Within GGA-PBE, NbTaK2O6 (No. 99) (-1.6% biaxial strain in the (001) plane) (remark: doubtful) is found to have a directionally averaged hole effective mass (harmonic mean) of 1.570 mₑ. GaYN2 (No. 115) was studied in GGA-PBEsol, where its directionally averaged hole effective mass (harmonic mean) equals 1.358 mₑ, its isotropic shear modulus μ (Hill approximation) equals 32.60 GPa, its VRH-averaged elastic modulus E equals 90.59 GPa, its stiffness matrix element C11 equals 224.8 GPa and its stiffness matrix element C12 equals 67.53 GPa. Within GGA-PBE, NaLaHf2O6 (I-42m) (+2% biaxial strain in the (110) plane) is found to have a directionally averaged hole effective mass (harmonic mean) of 1.322 mₑ, an elastic strain energy of 11.11 meV/atom and a half-trace of the in-plane stress tensor (compression negative) of 6.548 GPa. Within r2SCAN meta-GGA, BaPbTi2O6 (P4/mmm) (on the lattice of SrPbTi2O6) (remark: doubtful) is found to have a directionally averaged hole effective mass (harmonic mean) of 0.833 mₑ. When SiC (6H, P63mc) is measured, the hole mass is 1 m_e (single overall value). 21R-SiC (R3m) was studied in GFN1-xTB (tight binding), where its directionally averaged hole effective mass (harmonic mean) equals 0.917 mₑ. Within r2SCAN meta-GGA, RbNbN2 (R-3m) is found to have a directionally averaged hole effective mass (harmonic mean) of 0.337 mₑ. Within GGA-PBEsol, Cd5STe4 (No. 160) (+1.6% uniaxial strain along [11-20], other dimensions held) (remark: doubtful: the gap is so narrow that the bands may be inverted) is found to have a directionally averaged hole effective mass (harmonic mean) of 0.112 mₑ. gallium vanadate (No. 65) was studied in GGA-PBEsol, where its directionally averaged hole effective mass (harmonic mean) equals 1.779 mₑ. Within GGA-PBEsol, Zn6SeTe5 (P3m1) is found to have a directionally averaged hole effective mass (harmonic mean) of 0.218 mₑ. Within GFN1-xTB (tight binding), Si8CGe7 (C2) (+1.5% biaxial strain in the (001) plane) is found to have a directionally averaged hole effective mass (harmonic mean) of 0.290 mₑ, an elastic strain energy of 4.373 meV/atom and a half-trace of the in-plane stress tensor (compression negative) of 2.170 GPa. Al2YInN4 (No. 111) (+1.5% biaxial strain in the (110) plane) was studied in GGA-PBEsol, where its directionally averaged hole effective mass (harmonic mean) equals 1.432 mₑ. LaScO3 (Pnma) (on the lattice of LaLuO3) was studied in r2SCAN meta-GGA, where its directionally averaged hole effective mass (harmonic mean) equals 1.578 mₑ. Ti3ZrSr4O12 (No. 47) (at 2 GPa) was studied in GGA-PBEsol, where its directionally averaged hole effective mass (harmonic mean) equals 1.249 mₑ. Within GGA-PBEsol, ScYAl2O6 (P-3m1) is found to have a directionally averaged hole effective mass (harmonic mean) of 1.138 mₑ, an isotropic shear modulus μ (Hill approximation) of 94.36 GPa, a VRH-averaged elastic modulus E of 243.7 GPa, a stiffness matrix element C11 of 292.1 GPa and a stiffness matrix element C12 of 134.6 GPa. Within rSCAN, HfGa4GeSi2O14 (No. 8) (remark: doubtful) is found to have a directionally averaged hole effective mass (harmonic mean) of 2.007 mₑ. Within GGA-PBEsol, baddeleyite (zirconia) (-1.6% biaxial strain in the (010) plane) is found to have a directionally averaged hole effective mass (harmonic mean) of 1.395 mₑ, an elastic strain energy of 4.499 meV/atom and a half-trace of the in-plane stress tensor (compression negative) of -3.800 GPa. TiSi3O8 (No. 71) was studied in GGA-PBE, where its directionally averaged hole effective mass (harmonic mean) equals 1.517 mₑ. Within GGA-PBEsol, zirconium oxysulfide (No. 119) (remark: doubtful: the gap is so narrow that the bands may be inverted) is found to have a directionally averaged hole effective mass (harmonic mean) of 0.785 mₑ. BaSrHf2O6 (P4/mmm) (+2% biaxial strain in the (100) plane) was studied in GGA-PBE (remark: doubtful), where its directionally averaged hole effective mass (harmonic mean) equals 1.354 mₑ. wurtzite boron nitride was studied in r2SCAN meta-GGA, where its directionally averaged hole effective mass (harmonic mean) equals 0.663 mₑ. Within r²SCAN+D3(BJ), 1T-tin diselenide (+3.6% shear strain between [1-100] and [0001]) (remark: doubtful) is found to have a directionally averaged hole effective mass (harmonic mean) of 0.966 mₑ. Zn3Mg2O5 (No. 160) was studied in LAK, where its directionally averaged hole effective mass (harmonic mean) equals 0.985 mₑ. Within r2SCAN meta-GGA, AlGaSb2 (No. 8) is found to have a directionally averaged hole effective mass (harmonic mean) of 0.135 mₑ. InGaS2 (P-6m2) was studied in PBE+D3, where its directionally averaged hole effective mass (harmonic mean) equals 0.331 mₑ. AuAsP2Se7 (No. 5) was studied in r²SCAN+rVV10 (remark: doubtful), where its directionally averaged hole effective mass (harmonic mean) equals 0.877 mₑ. Within GGA-PBEsol, Mg4SiGe3N8 (P1) (remark: doubtful) is found to have a directionally averaged hole effective mass (harmonic mean) of 2.019 mₑ. Within r2SCAN meta-GGA, B-tantalum pentoxide (No. 15) (+2.25% biaxial strain in the (010) plane, other dimensions held) is found to have a directionally averaged hole effective mass (harmonic mean) of 2.771 mₑ, an elastic strain energy of 12.67 meV/atom and a half-trace of the in-plane stress tensor (compression negative) of 7.752 GPa. Within r2SCAN meta-GGA, MoVTaO8 (No. 8) (+2% uniaxial strain along [001], other dimensions held) is found to have a directionally averaged hole effective mass (harmonic mean) of 2.459 mₑ, an elastic strain energy of 2.329 meV/atom and a longitudinal stress in uniaxial tension (+) or compression (−) of 2.611 GPa. Within GGA-PBE, BaSrCaMgGe2O8 (P3m1) (remark: doubtful) is found to have a directionally averaged hole effective mass (harmonic mean) of 1.732 mₑ. Sn2MgSr2O7 (No. 113) was studied in LAK (remark: doubtful), where its directionally averaged hole effective mass (harmonic mean) equals 1.445 mₑ. Within r2SCAN meta-GGA, TiHfZrSr3O9 (No. 38) (-1.5% biaxial strain in the (100) plane) (remark: doubtful) is found to have a directionally averaged hole effective mass (harmonic mean) of 1.319 mₑ. Within GGA-PBE, AlGaScN3 (No. 107) is found to have a directionally averaged hole effective mass (harmonic mean) of 0.327 mₑ.